With r²SCAN+rVV10, we obtain for Ag3Sn3Se8 [R-3m] a mean energy of the filled selenium 4p states measured from the Fermi level of -2.99 eV.

Calculations on ZrSiAs [P4/nmm] with r²SCAN yield a mean energy of the filled arsenic 4p states measured from the Fermi level of -2.55 eV.

Calculations on monoclinic Ag₂GaSe₂S [Cc, no. 9] with r²SCAN yield a mean energy of the filled selenium 4p states measured from the Fermi level of -2.70 eV, a S 3p orbital occupancy per atom of 4.8 and a mean energy of the filled sulfur 3p states measured from the Fermi level of -2.99 eV.

With r²SCAN+rVV10, we obtain for rhombohedral K₃Np₃SnS₈ [R-3m, no. 166] a mean energy of the filled tin 5s states measured from the Fermi level of -7.12 eV, a Sn 5p orbital occupancy per atom of 1.8, a S 3p orbital occupancy per atom of 4.7 and a mean energy of the filled sulfur 3p states measured from the Fermi level of -3.14 eV.